Relaxed structures from a DFT study of Ga on P's site at the B core of the 30° Shockley partial in BP (F-43m)

They can include metastable forms and reference structures, such as a clean host or a free molecule. Learned potentials proposed many of the starting structures, and made any amorphous part.

The defect in the dipole's cell (B288GaP287, charge -1, net moment 1 μB), relaxed in r2SCAN:
576
Lattice="17.1489 -15.7539 0.7958 16.2748 15.7539 -0.6512 0 0 12.8304" pbc="T T T"
B 10.004 5.545 -0.211
P 10.006 7.533 -0.24
B 11.878 8.185 -0.152
B 22.994 8.188 -0.2
P 13.77 4.907 -0.1
P 19.334 4.91 -0.082
B 15.624 5.56 -0.08
B 21.17 5.574 -0.126
P 15.607 7.524 -0.093
P 21.153 7.526 -0.137
B 17.46 8.177 -0.09
P 17.466 10.139 -0.07
P 11.894 10.161 -0.134
B 13.769 10.805 -0.077
B 19.317 10.791 -0.089
P 17.543 2.289 -0.011
B 13.817 2.942 -0.046
B 19.376 2.95 -0.036
P 13.814 12.773 -0.016
P 19.341 12.753 -0.038
B 15.688 13.429 0.008
P 10.334 -0.368 0.145
P 15.793 -0.333 0.088
B 12.127 0.312 0.076
B 17.622 0.324 0.071
B 23.133 0.373 0.083
B 10.367 -2.345 0.241
B 21.475 -2.278 0.228
P 23.422 -5.556 0.374
B 8.578 -5.028 0.375
P 8.58 -3.117 0.372
P 25.3 -2.915 0.44
P 6.719 -5.63 0.465
B 25.303 -4.897 0.485
B 4.905 -2.348 0.571
B 27.206 -2.271 0.733
P 4.957 -0.353 0.702
B 3.175 0.332 0.784
P 32.96 -0.337 0.918
B 31.142 0.333 0.957
P 3.362 2.31 0.955
B 5.262 2.951 1.032
P 27.346 -0.294 1.074
P 5.303 4.921 1.103
B 27.59 3.017 1.218
P 27.614 4.959 1.249
B 7.187 5.549 1.26
B 9.074 8.198 1.337
P 9.144 2.239 1.432
P 25.757 2.383 1.397
P 10.962 4.898 1.427
B 23.93 5.604 1.366
P 23.922 7.544 1.375
B 11.002 2.927 1.491
B 22.131 2.983 1.507
P 16.559 4.905 1.533
P 22.097 4.932 1.47
B 12.825 5.559 1.485
B 18.403 5.562 1.522
P 12.814 7.53 1.467
P 18.385 7.521 1.509
B 14.677 8.18 1.506
B 20.23 8.176 1.479
P 14.689 10.148 1.528
P 20.23 10.129 1.496
B 16.551 10.8 1.544
P 7.673 -0.543 1.597
P 14.762 2.286 1.583
P 20.31 2.297 1.572
B 16.604 2.943 1.581
P 16.59 12.766 1.6
B 18.447 13.425 1.592
P 14.961 -13.436 1.745
B 16.819 -12.773 1.741
P 13.026 -0.344 1.713
P 18.559 -0.329 1.69
P 24.042 -0.275 1.682
B 9.383 0.29 1.715
B 14.855 0.322 1.684
B 20.375 0.329 1.664
P 16.864 -10.809 1.802
B 18.726 -10.155 1.822
B 13.181 -10.143 1.848
P 18.744 -8.187 1.849
B 15.033 -7.532 1.842
P 15.02 -5.572 1.833
B 16.864 -4.915 1.825
P 11.289 -2.981 1.847
P 16.824 -2.952 1.78
B 13.113 -2.308 1.789
B 18.665 -2.294 1.781
P 13.188 -8.189 1.868
B 20.607 -7.536 1.892
P 20.602 -5.565 1.878
B 11.319 -4.94 1.884
B 22.462 -4.904 1.941
P 22.43 -2.931 1.878
B 24.282 -2.238 1.935
P 24.354 -8.215 2.037
B 9.496 -7.566 1.964
P 9.49 -5.624 1.972
B 7.649 -2.438 1.963
B 25.743 0.527 1.984
P 26.239 -5.572 2.115
B 5.798 -4.982 2.092
P 5.81 -3.038 2.125
B 28.118 -4.929 2.258
P 28.155 -2.955 2.32
B 6.028 0.295 2.277
B 30.056 -2.317 2.393
P 2.265 -0.342 2.369
B 0.448 0.331 2.411
P 30.238 -0.336 2.548
B 28.456 0.332 2.617
P 6.213 2.259 2.628
P 28.507 2.328 2.764
B 8.13 2.866 2.943
P 8.132 4.868 2.908
B 26.696 5.614 2.875
B 24.834 3.111 2.966
P 24.836 5.012 2.964
B 10.007 5.542 2.999
P 10.007 7.53 2.97
B 22.999 8.183 3.006
P 11.96 2.273 3.143
P 23.049 2.332 3.111
P 13.767 4.904 3.108
P 19.336 4.911 3.126
B 15.622 5.559 3.128
B 21.173 5.579 3.082
P 15.607 7.524 3.114
P 21.154 7.53 3.072
B 11.878 8.185 3.058
B 17.461 8.178 3.117
P 17.47 10.142 3.136
P 11.893 10.163 3.077
B 13.767 10.805 3.135
B 19.322 10.796 3.117
B 23.087 0.347 3.241
P 17.545 2.289 3.198
B 13.812 2.939 3.164
B 19.379 2.95 3.171
P 13.81 12.774 3.197
P 19.357 12.759 3.166
B 15.683 13.43 3.221
P 17.724 -13.438 3.334
P 15.801 -0.333 3.297
P 21.297 -0.317 3.295
B 12.067 0.311 3.305
B 17.627 0.324 3.281
B 14.069 -12.764 3.376
B 19.598 -12.776 3.361
P 14.098 -10.803 3.431
P 19.648 -10.81 3.427
B 15.947 -10.149 3.417
P 15.96 -8.186 3.441
B 17.812 -7.532 3.448
P 17.801 -5.568 3.438
B 14.089 -4.92 3.437
P 14.051 -2.96 3.395
P 19.613 -2.949 3.411
B 15.884 -2.297 3.373
B 21.458 -2.281 3.437
P 10.233 -0.375 3.375
B 21.523 -10.166 3.49
P 10.425 -8.203 3.543
P 21.545 -8.19 3.512
B 12.264 -7.538 3.484
P 12.253 -5.584 3.477
B 19.654 -4.914 3.462
B 10.352 -2.331 3.453
B 23.417 -7.54 3.606
P 23.422 -5.55 3.577
B 8.553 -4.963 3.589
P 8.54 -3.002 3.588
P 25.303 -2.874 3.619
P 6.717 -5.624 3.674
B 25.297 -4.875 3.664
B 4.938 -2.35 3.775
B 27.235 -2.269 3.918
P 5.077 -0.372 3.884
B 25.795 0.529 3.872
B 3.248 0.323 3.962
P 32.944 -0.337 4.147
P 27.477 -0.298 4.176
B 31.125 0.333 4.191
P 3.375 2.304 4.155
B 5.27 2.943 4.228
P 5.309 4.919 4.306
B 27.613 3.027 4.396
P 27.622 4.966 4.449
P 25.789 2.391 4.464
B 7.189 5.549 4.465
B 9.07 8.21 4.539
P 9.118 2.229 4.648
P 10.957 4.89 4.637
B 23.93 5.615 4.598
P 23.921 7.552 4.598
B 10.99 2.916 4.702
B 22.135 2.972 4.72
P 16.559 4.906 4.74
P 22.099 4.932 4.678
B 12.822 5.554 4.693
B 18.402 5.562 4.728
P 12.814 7.526 4.675
P 18.384 7.522 4.716
B 14.678 8.178 4.713
B 20.227 8.179 4.686
P 14.692 10.145 4.734
P 20.226 10.129 4.705
P 24.178 -0.268 4.771
P 14.764 2.286 4.789
P 20.311 2.298 4.784
B 16.604 2.944 4.788
B 16.554 10.799 4.75
P 16.596 12.765 4.804
B 18.454 13.424 4.794
P 13.041 -0.343 4.904
P 18.562 -0.329 4.906
B 14.861 0.322 4.881
B 20.385 0.332 4.885
P 14.96 -13.435 4.96
B 16.819 -12.771 4.954
P 16.864 -10.806 5.012
B 18.726 -10.152 5.032
B 15.035 -7.529 5.05
P 15.021 -5.57 5.042
B 16.865 -4.913 5.034
P 11.293 -2.982 5.048
P 16.823 -2.951 4.991
B 13.116 -2.307 4.992
B 18.664 -2.293 4.993
B 9.275 0.278 4.985
B 13.187 -10.138 5.053
P 13.191 -8.185 5.076
P 18.745 -8.184 5.057
B 20.609 -7.531 5.1
P 20.606 -5.559 5.085
B 11.322 -4.94 5.086
B 22.47 -4.895 5.146
P 22.444 -2.918 5.081
B 24.31 -2.225 5.128
P 24.354 -8.211 5.243
B 9.497 -7.564 5.16
P 9.492 -5.624 5.16
P 26.23 -5.548 5.316
B 5.793 -4.985 5.304
B 7.623 -2.431 5.261
P 5.797 -3.045 5.351
B 28.113 -4.919 5.466
P 28.146 -2.941 5.536
B 30.043 -2.31 5.606
P 2.297 -0.343 5.554
B 0.481 0.332 5.6
B 5.913 0.313 5.55
P 7.613 -0.538 5.663
P 30.167 -0.325 5.78
P 6.188 2.272 5.85
B 28.329 0.358 5.852
P 28.471 2.337 5.977
P 8.127 4.872 6.117
B 26.703 5.608 6.081
B 8.12 2.875 6.154
B 24.898 2.978 6.156
P 24.868 4.943 6.163
B 10.005 5.544 6.203
P 10.006 7.532 6.172
B 22.993 8.192 6.214
P 11.97 2.275 6.347
P 23.08 2.321 6.309
P 13.77 4.906 6.316
P 19.333 4.912 6.332
B 15.623 5.56 6.336
B 21.167 5.584 6.283
P 15.607 7.524 6.322
P 21.152 7.532 6.275
B 11.878 8.185 6.261
B 17.46 8.177 6.325
P 17.466 10.14 6.346
P 11.895 10.162 6.28
B 13.77 10.805 6.337
B 19.317 10.792 6.327
B 23.232 0.361 6.394
P 17.543 2.289 6.405
B 13.816 2.942 6.37
B 19.376 2.95 6.379
P 13.817 12.772 6.399
P 19.341 12.754 6.378
B 15.691 13.43 6.423
P 17.735 -13.438 6.537
P 15.792 -0.333 6.506
P 21.38 -0.313 6.479
B 12.125 0.312 6.493
B 17.62 0.324 6.489
B 14.053 -12.768 6.587
B 19.606 -12.777 6.564
P 14.094 -10.804 6.64
P 19.652 -10.81 6.632
B 15.946 -10.149 6.625
P 15.961 -8.185 6.649
P 17.806 -5.564 6.646
B 14.087 -4.919 6.645
P 14.048 -2.958 6.605
P 19.624 -2.941 6.617
B 15.882 -2.297 6.582
B 21.476 -2.276 6.642
P 10.333 -0.369 6.562
B 21.526 -10.167 6.696
P 21.547 -8.189 6.719
B 12.263 -7.537 6.692
B 17.814 -7.53 6.656
P 12.249 -5.582 6.685
B 19.66 -4.908 6.67
B 10.367 -2.345 6.657
P 10.422 -8.198 6.75
B 23.418 -7.536 6.813
P 23.422 -5.545 6.787
B 8.578 -5.027 6.791
P 8.58 -3.116 6.787
P 25.295 -2.854 6.844
P 6.719 -5.628 6.88
B 25.293 -4.863 6.876
B 4.905 -2.348 6.986
B 27.215 -2.253 7.141
P 4.957 -0.353 7.118
B 3.175 0.333 7.199
P 32.971 -0.337 7.332
B 31.16 0.334 7.371
P 3.362 2.31 7.371
B 5.263 2.952 7.447
P 27.388 -0.28 7.473
P 5.304 4.923 7.518
B 27.603 3.028 7.63
P 27.621 4.967 7.664
B 7.187 5.551 7.674
B 9.073 8.206 7.74
P 9.143 2.239 7.847
P 25.769 2.413 7.791
P 10.962 4.899 7.842
B 23.933 5.614 7.781
P 23.923 7.551 7.791
B 11.001 2.927 7.907
B 22.135 2.998 7.905
P 16.559 4.906 7.949
P 22.099 4.942 7.87
B 12.824 5.559 7.9
B 18.404 5.562 7.937
P 12.813 7.53 7.882
P 18.385 7.521 7.925
B 14.677 8.181 7.921
B 20.23 8.176 7.895
P 14.689 10.148 7.943
P 20.23 10.129 7.912
P 7.673 -0.543 8.013
P 14.763 2.286 7.999
P 20.319 2.302 7.982
B 16.605 2.943 7.997
B 16.55 10.801 7.96
P 16.59 12.766 8.016
B 18.447 13.425 8.009
P 13.026 -0.344 8.13
P 18.583 -0.326 8.097
P 24.088 -0.248 8.07
B 9.383 0.29 8.131
B 14.856 0.323 8.1
B 20.414 0.335 8.074
P 14.967 -13.435 8.161
B 16.823 -12.771 8.157
P 16.867 -10.806 8.218
B 18.728 -10.152 8.238
P 15.024 -5.569 8.248
B 16.869 -4.911 8.241
P 16.831 -2.948 8.198
B 13.114 -2.307 8.205
B 18.676 -2.289 8.2
B 13.186 -10.137 8.263
P 13.192 -8.184 8.283
P 18.747 -8.184 8.264
B 15.036 -7.528 8.257
B 20.61 -7.531 8.308
P 20.608 -5.557 8.294
B 11.32 -4.939 8.3
P 11.29 -2.98 8.263
P 22.444 -2.915 8.296
B 25.791 0.556 8.319
B 9.498 -7.562 8.379
P 9.491 -5.622 8.387
B 22.469 -4.893 8.357
B 7.649 -2.438 8.379
B 24.294 -2.214 8.367
P 24.354 -8.21 8.45
P 26.237 -5.559 8.517
B 5.798 -4.982 8.508
P 5.81 -3.038 8.541
B 28.119 -4.925 8.667
P 28.155 -2.952 8.734
B 6.027 0.295 8.692
B 30.059 -2.317 8.805
P 2.266 -0.342 8.786
B 0.45 0.331 8.829
P 30.257 -0.337 8.958
B 28.484 0.329 9.024
P 6.213 2.259 9.043
P 28.51 2.325 9.181
P 8.132 4.87 9.322
B 26.699 5.618 9.29
B 8.13 2.867 9.357
B 24.838 3.12 9.369
P 24.841 5.016 9.379
B 10.006 5.546 9.411
P 10.005 7.535 9.381
B 23 8.181 9.424
P 23.046 2.367 9.501
P 13.767 4.905 9.523
P 19.339 4.909 9.54
B 15.622 5.56 9.543
B 21.177 5.573 9.495
P 15.607 7.524 9.529
P 21.157 7.526 9.486
B 11.877 8.188 9.471
B 17.461 8.178 9.532
P 11.891 10.165 9.491
B 13.766 10.806 9.55
B 19.322 10.794 9.534
B 23.102 0.455 9.552
P 11.96 2.274 9.558
P 17.551 2.289 9.611
B 13.812 2.94 9.579
B 19.384 2.949 9.585
P 17.469 10.142 9.552
P 13.808 12.774 9.613
P 19.357 12.758 9.582
B 15.681 13.43 9.637
P 15.81 -0.332 9.708
P 21.353 -0.293 9.717
B 12.067 0.312 9.72
B 17.642 0.326 9.691
P 17.724 -13.438 9.75
B 14.069 -12.763 9.791
B 19.598 -12.775 9.777
P 14.1 -10.802 9.847
P 19.649 -10.81 9.843
B 15.949 -10.147 9.832
P 14.053 -2.958 9.81
P 19.636 -2.935 9.831
B 15.887 -2.296 9.788
P 10.233 -0.375 9.791
B 21.523 -10.165 9.905
P 15.962 -8.183 9.857
P 21.546 -8.188 9.928
B 12.266 -7.536 9.899
B 17.816 -7.528 9.864
P 12.255 -5.583 9.892
P 17.808 -5.562 9.854
B 14.091 -4.919 9.852
B 19.663 -4.905 9.879
B 10.352 -2.331 9.869
B 21.493 -2.263 9.865
P 10.427 -8.201 9.958
B 23.418 -7.535 10.02
P 23.427 -5.545 9.994
B 8.554 -4.963 10.005
P 8.54 -3.002 10.003
P 6.717 -5.625 10.09
B 25.308 -4.875 10.069
P 25.31 -2.877 10.065
B 25.858 0.555 10.122
B 4.938 -2.351 10.191
B 27.238 -2.277 10.331
P 5.077 -0.372 10.3
B 3.247 0.322 10.378
P 27.474 -0.307 10.563
P 32.941 -0.337 10.566
B 31.121 0.332 10.61
P 3.374 2.304 10.57
B 5.269 2.943 10.643
P 5.308 4.918 10.721
B 27.601 3.023 10.811
P 25.777 2.358 10.858
P 27.618 4.962 10.864
B 7.189 5.549 10.879
B 23.932 5.606 11.016
P 23.923 7.546 11.016
B 9.071 8.209 10.953
P 9.118 2.23 11.063
B 10.989 2.919 11.116
B 22.136 2.968 11.138
P 10.956 4.893 11.051
P 22.101 4.925 11.097
B 12.822 5.556 11.107
B 18.404 5.561 11.143
P 12.812 7.527 11.089
P 18.385 7.52 11.131
B 14.677 8.178 11.129
B 20.229 8.174 11.102
P 14.69 10.146 11.15
P 20.227 10.126 11.121
P 14.766 2.286 11.203
P 20.314 2.299 11.199
B 16.607 2.943 11.201
P 16.56 4.906 11.155
B 16.552 10.799 11.166
P 16.594 12.765 11.219
B 18.453 13.424 11.21
P 13.043 -0.343 11.317
P 18.576 -0.326 11.317
Ga 24.2 -0.282 11.258
B 14.866 0.322 11.293
B 20.401 0.337 11.301
P 14.956 -13.436 11.375
B 16.816 -12.772 11.37
P 16.863 -10.807 11.427
B 18.724 -10.153 11.447
B 16.867 -4.912 11.449
P 16.828 -2.949 11.404
B 13.117 -2.307 11.406
B 18.671 -2.291 11.407
B 9.275 0.279 11.4
B 13.184 -10.139 11.467
P 13.191 -8.186 11.491
P 18.745 -8.185 11.472
B 15.035 -7.529 11.465
B 20.607 -7.533 11.516
P 15.022 -5.57 11.457
P 20.608 -5.561 11.501
B 11.321 -4.94 11.502
P 11.293 -2.982 11.463
P 22.484 -2.914 11.516
B 9.497 -7.566 11.576
P 9.492 -5.626 11.575
B 22.468 -4.896 11.564
B 24.375 -2.343 11.624
P 24.354 -8.212 11.657
P 26.231 -5.554 11.733
B 5.793 -4.987 11.72
B 7.623 -2.431 11.676
P 5.797 -3.046 11.767
B 28.112 -4.921 11.883
P 28.143 -2.943 11.952
B 30.037 -2.312 12.022
P 2.294 -0.343 11.971
B 0.476 0.331 12.018
B 5.913 0.313 11.965
P 7.613 -0.538 12.078
P 30.143 -0.326 12.196
B 28.29 0.355 12.267
P 6.188 2.272 12.265
P 28.455 2.332 12.391
P 8.127 4.872 12.532
B 26.697 5.599 12.496
B 8.12 2.875 12.569
B 24.883 2.935 12.578
P 24.866 4.916 12.58
P 23.058 2.297 12.744
P 11.97 2.275 12.761
P 21.351 -0.31 12.926
P 17.732 -13.439 12.953
B 14.043 -12.772 13.002
B 19.604 -12.779 12.979
P 19.651 -10.812 13.047
B 15.942 -10.152 13.04
P 14.047 -2.959 13.018
P 19.625 -2.944 13.031
B 15.881 -2.297 12.995
P 14.089 -10.808 13.055
B 21.525 -10.17 13.111
P 15.958 -8.188 13.064
P 21.545 -8.193 13.134
B 12.261 -7.541 13.107
B 17.812 -7.532 13.071
P 12.248 -5.585 13.1
P 17.804 -5.567 13.061
B 14.086 -4.92 13.06
B 19.658 -4.911 13.083
P 10.418 -8.205 13.165
B 23.416 -7.543 13.23
